## lead tin telluride PbSn₃Te₄ (Cmmm)
SG4 results
enthalpy of formation: -0.3 eV atom⁻¹

## CaCl₆GeNa₂ (R3)
LDA results
remark: doubtful: it includes the strain energy of another functional's geometry
enthalpy of formation: -1.8 eV atom⁻¹

## MgHg4Se3Te2 (R3m)
r²SCAN results
enthalpy of formation: -0.4 eV atom⁻¹

## ordered Ga₀.₅In₀.₅F₂ (C2/c)
r²SCAN results
enthalpy of formation: -2.6 eV atom⁻¹

## potassium gold sulfide KAuS₂ (P4/mbm)
r²SCAN results
enthalpy of formation: -0.7 eV atom⁻¹

## ordered Ga₀.₅Al₀.₅As (P2/m)
GGA-PBEsol results
enthalpy of formation: -0.2 eV atom⁻¹

## tantalum niobium titanium carbide TaNb₂TiC₄ (P3m1)
r2SCAN+rVV10 results
enthalpy of formation: -0.3 eV atom⁻¹

## TiRu₅Al₄ intermetallic (P4/mmm)
r²SCAN results
enthalpy of formation: -0.8 eV atom⁻¹

## Sc₃Ti₃Ru₂Al₄ intermetallic (I4/mmm)
r²SCAN results
enthalpy of formation: -0.5 eV atom⁻¹

## SrCdSn2P4 (I-4)
PET-OMat-S (machine-learned potential) results
enthalpy of formation: -0.2 eV atom⁻¹

## NbMoSSe3 (P3m1)
LDA results
remark: doubtful: it includes the strain energy of another functional's geometry
enthalpy of formation: -0.9 eV atom⁻¹

## AlAs₃Ga₃N (Pmm2)
GGA-PBEsol results
enthalpy of formation: -0.3 eV atom⁻¹